Simulation summary

MACE-MPA-0 (machine-learned potential) run on Fe2Pt2Pd3 (I4/mmm) (remark: without LO-TO splitting) finished: highest phonon wavenumber at q = 0 (without LO–TO splitting) = 240 cm^-1
SevenNet-0 (machine-learned potential) run on SnGeSiS6 (P2, #3) (remark: without LO-TO splitting) finished: highest phonon wavenumber at q = 0 (without LO–TO splitting) = 560 cm^-1
PET-OMat-S (machine-learned potential) run on ordered In0.25Ga0.25Al0.5Sb (Pm, #6) (remark: without LO-TO splitting) finished: highest phonon wavenumber at q = 0 (without LO–TO splitting) = 297 cm^-1
r2SCAN run on Au5Ba (P6/mmm, #191) (remark: without LO-TO splitting) finished: highest phonon wavenumber at q = 0 (without LO–TO splitting) = 163 cm^-1